Simulation summary

scheelite-type YVO₄ (I4₁/a) by DFT-LDA -> energy relative to the I41/amd structure 10.97 meV/atom